Simulation summary

crystal  system  method  remark  d_C–Si (2 nearest Si) [Å]  C–Si stretching force constant for the 2 nearest Si neighbors [eV/Å²]  dNN(C–Ge) [Å]  k_stretch(C–Ge) for the nearest Ge [eV/Å²]
zinc-blende Ge₀.₅Si₀.₅  C interstitial defect, ordered configuration, +1 charge state, spin moment 1 μB  DFT-HSE06  from a small supercell, whose images affect the defect strongly  1.84  13.6  1.87  16.7